the aqueous half-reaction [Cu(C6H15NO3)(H2O)]²⁺ + e⁻ ⇌ [Cu(C6H15NO3)(H2O)]⁺, ligand, in any protonation state: triethanolamine | LC-ωPBE-D3(BJ)/SMD//B3LYP-D4 with no outer waters and a literature proton hydration energy (remark: the same calculation in ωB97M-V/SMD missed its lab check; the method's mean absolute error on like measurements is 0.44 V; a structure keeps a stray imaginary mode) | E° vs SHE: 0.28 V
adsorbate-free buckled-dimer Si(100)-p(2×2) surface, one impact of a neutral 35 eV Ar atom, normal incidence, aimed at a point 0.1 Å from the middle of the widest gap between the top atoms, trajectory passing 2.00 Å from a Si atom 1.4 Å below the top and 0.10 Å from a Si atom 2.7 Å below the top, slab at 0 K, at peak force on the projectile | r2SCAN+rVV10 on r2SCAN geometries (remark: not checked against measurements; one trajectory, not a mean) | system potential energy measured from that of the unperturbed target and the free projectile: 17.71 eV
atomic H adsorbed on Al-terminated γ-TiAl(110) precovered with 8.8 H per nm², 1.37 nm² cell | RPBE//rev-vdW-DF2 (remark: the same calculation in rev-vdW-DF2 missed its lab check on clean surfaces) | formation energy relative to H2(g): -0.18 eV | ΔE_ads relative to the clean surface (positive = weaker adsorption): 0.22 eV
free-standing (001) slab of tetragonal (P42/nmc) ZrO2 with 6 cation layers, orientation given for a 3.6 × 3.6 × 5.2 Å bulk cell, top and bottom each with 1 × (O exchanged for 2 F) per 26 Å² | one-shot HSE06 on r2SCAN+rVV10 orbitals and geometries (remark: not checked against measurements; the film left that phase as it relaxed, and what it became depends on the search) | excess energy normalised to surface area, averaged over both sides, taking the crystal and free HF and H2O at 0 K as zero: -0.396 J/m^2 | excess energy over the bulk monoclinic (P21/c) polymorph and free HF and H2O molecules at 0 K: -9.8 meV per cation